Simulation summary

[r²SCAN] MgZrRu4 (space group F-43m, No. 216), on the lattice of MgZrCo4: density of states within about 0.2 eV of the Fermi level = 0.794 states/eV per atom
[r²SCAN-L] TiPdGe (space group P-62m, No. 189), +3.6% biaxial strain in the (0001) plane, other dimensions held: density of states within about 0.2 eV of the Fermi level = 0.447 states/eV per atom, energy relative to the unstrained cell = 38.83 meV/atom, mean in-plane stress, positive in tension = 10.06 GPa